Simulation summary

Within r2SCAN+rVV10//rev-vdW-DF2, MoI4* → MoI3* + I* on the Mo/Si-terminated (110) surface of tetragonal MoSi2 (remark: the same calculation in rev-vdW-DF2 missed its lab check; the saddle has no imaginary mode on a rigid slab) is found to have an activation barrier from the adsorbed reactant of 0.58 eV and an energy of the transition state relative to the gas-phase reactant of -5.54 eV.